First-principles data

[r2SCAN] LaMg4Ga2 in Cmmm: formation energy = -0.4 eV/atom
[r2SCAN] NbIr5Ga4 in P4/mmm: formation energy = -0.5 eV/atom
[r2SCAN] Ga2SeO6 in P4_2/mnm: formation energy = -1.4 eV/atom
[r2SCAN] Ca2MgIr2In3 in Cm: formation energy = -0.5 eV/atom
[r2SCAN] Zr2Ru5GeB2 in P4/mbm: formation energy = -0.7 eV/atom
[r2SCAN] NaLiTa2S4 in P-3m1: formation energy = -1.4 eV/atom
[r2SCAN] TaP2O7 in Pa-3: formation energy = -2.5 eV/atom
[r2SCAN+rVV10] Cs3YNp2Se6 in C2/m: formation energy = -1.9 eV/atom
[r2SCAN+rVV10] CuC3N2H4Cl3 in P-1: formation energy = -0.3 eV/atom
[r2SCAN] La2MgAl in Fm-3m: formation energy = -0.3 eV/atom
[r2SCAN] CuZnF4 in I-4: formation energy = -2.1 eV/atom
[r2SCAN] Zr2NiSi2 in C2/m: formation energy = -1.0 eV/atom
[r2SCAN+U] Mg2Nb2VO8 in C2/c: formation energy = -2.9 eV/atom
[r2SCAN] K2MoO3(SeO3) in P2_1/c: formation energy = -1.9 eV/atom
[r2SCAN] Rh2TiIn in Fm-3m: formation energy = -0.7 eV/atom
[r2SCAN] RbPuNbO6 in C2: formation energy = -2.7 eV/atom
[r2SCAN+rVV10] C20H18N4O15P2V4 in P-1: formation energy = -0.9 eV/atom
[r2SCAN+U] Cs2KCeCl6 in Fm-3m: formation energy = -2.5 eV/atom
[r2SCAN+rVV10] InSn2GeTe4 in P2/m: formation energy = -0.2 eV/atom
[r2SCAN] Zr6Bi2Te in Amm2: formation energy = -0.5 eV/atom
[r2SCAN+U+rVV10] CdCo2Br6 in C2/m: formation energy = -0.7 eV/atom
[r2SCAN] V2Mo4Ga3C3 in C2/c: formation energy = -0.3 eV/atom
[r2SCAN] Ca2ScPaS6 in P21/c: formation energy = -2.1 eV/atom
[r2SCAN] ordered Hf0.5Zr0.5CuGa in P-6m2: formation energy = -0.5 eV/atom